Calculations on $\mathrm{P_{Si}}$ in Ge$_{2}$SiC (R3m) (1 in every 7 substituted) with GFN1-xTB (tight binding) yield a mean density of states in a window of roughly ±0.4 eV centred on E$_{F}$ of 0.152 states/eV per atom.
Calculations on Co$_{2}$NiCu$_{3}$ (P$\bar{3}$m1) with r²SCAN yield a mean density of states in a window of roughly ±0.4 eV centred on E$_{F}$ of 0.669 states/eV per atom, an electron spin polarization in an energy window around E$_{F}$ of -59.20 % and a largest atomic spin magnetic moment of 1.912 μ_B.
Calculations on Be$_{2}$TaVB$_{2}$ (P$\bar{6}$m2) with PBE yield a mean density of states in a window of roughly ±0.4 eV centred on E$_{F}$ of 0.161 states/eV per atom.
Calculations on $\mathrm{P_{O}}$ in In$_{2}$CO (R3m) (1 in every 7 substituted) with r²SCAN yield a mean density of states in a window of roughly ±0.4 eV centred on E$_{F}$ of 0.154 states/eV per atom.
Calculations on β-Ag$_{2}$Te with RPBE (remark: doubtful) yield a mean density of states in a window of roughly ±0.4 eV centred on E$_{F}$ of 0.058 states/eV per atom.
Calculations on Zr$_{2}$InC (P6$_{3}$/mmc) (-3% biaxial strain in the (0001) plane, indexed on the ordered cell) with r²SCAN yield a mean density of states in a window of roughly ±0.4 eV centred on E$_{F}$ of 0.334 states/eV per atom.
Calculations on TiNb2MoN4 (P-6m2) with PBEsol yield a mean density of states in a window of roughly ±0.4 eV centred on E$_{F}$ of 0.455 states/eV per atom.
Calculations on a neutral Mg vacancy (site 3 of 3) in Mg7Al (P-6m2) (48-atom cell) with PBEsol yield a mean density of states in a window of roughly ±0.4 eV centred on E$_{F}$ of 0.411 states/eV per atom.
Calculations on H substituting for O (next to 1 Ru and 1 Ti) in Ba2TiRuO6 (P4/mmm) (8.33% H) with PBEsol yield a mean density of states in a window of roughly ±0.4 eV centred on E$_{F}$ of 0.332 states/eV per atom, an electron spin polarization in an energy window around E$_{F}$ of -0.95 %, a cell spin magnetic moment of 0.726 μ_B and a largest atomic spin magnetic moment of 0.281 μ_B.
Calculations on an isolated sheet of NbSSe (biaxial strain ε$_{∥}$ = +1%) with r²SCAN (remark: doubtful) yield a mean density of states in a window of roughly ±0.4 eV centred on E$_{F}$ of 0.691 states/eV per atom.
With PBE+U, we obtain for $\mathrm{O_{N}}$ in Ti$_{2}$CN (C2/m) (O doping level: 25%) a mean density of states in a window of roughly ±0.4 eV centred on E$_{F}$ of 0.342 states/eV per atom.
With SCAN, we obtain for $\mathrm{In_{Ti}}$ (site 2 of 2) in NbTi$_{3}$O$_{8}$ (Cmmm) (1 in every 6 substituted) a mean density of states in a window of roughly ±0.4 eV centred on E$_{F}$ of 0.404 states/eV per atom.
Calculations on Mn substituting for Co in MoWCo4 (F-43m) (25% Mn) with PBEsol yield a mean density of states in a window of roughly ±0.4 eV centred on E$_{F}$ of 1.305 states/eV per atom, an electron spin polarization in an energy window around E$_{F}$ of 11.52 %, a cell spin magnetic moment of 2.678 μ_B and a largest atomic spin magnetic moment of 1.707 μ_B.
With PBEsol, we obtain for $\mathrm{Vac_{Ti}}^{×}$ (site 2 of 2) in HfNbTi$_{2}$O$_{8}$ (P1) (36-atom host supercell) (remark: doubtful) a mean density of states in a window of roughly ±0.4 eV centred on E$_{F}$ of 0.180 states/eV per atom.
Calculations on $\mathrm{H_{i}}^{×}$ in A15 Nb$_{3}$Pb (32-atom host supercell) with SCAN yield a mean density of states in a window of roughly ±0.4 eV centred on E$_{F}$ of 0.987 states/eV per atom.
With PBEsol, we obtain for $\mathrm{Vac_{C}}^{×}$ in Si$_{2}$CGe (P3m1) (+2% biaxial epitaxial strain on (0001) (ordered-phase indexing), 36-atom simulation cell) a mean density of states in a window of roughly ±0.4 eV centred on E$_{F}$ of 0.181 states/eV per atom.